4H-SiC, C-vacancy pair (CSi–VSi), in its lowest form at each charge; DD-r²SCAN (remark: the spin is unsure; its two charges lie on unlike sites or axes; not checked against measurements); E(0/-1) - E$_{VBM}$: 1.65 eV; rate of change with pressure of E$_{T}$ − E$_{V}$ for the (0/-1) level: -2 meV/GPa; pressure coefficient of the (0/-1) transition level relative to the conduction band, as depth below the CBM: 5 meV/GPa
m-HfO$_{2}$, Al-Al pair (AlHf–AlHf), net spin 1 μB at charge +1 and 0 μB at charge 0; r²SCAN (remark: the same atoms are lower as another defect; this method missed its lab check); E(+1/0) - E$_{VBM}$: 0.18 eV; E$_{CBM}$ - E(+1/0): 4.41 eV
wurtzite GaN in P63mc, F on N's site next to S on N's site, net spin 0 μB at charge +3 and 1 μB at charge +2, in a metastable form at charge +3; r²SCAN (remark: one charge is never the lowest (negative U); the pair isn't bound at some charges; this method missed its lab check); E(+3/+2) - E$_{VBM}$: 1.49 eV; E$_{CBM}$ - E(+3/+2): 0.88 eV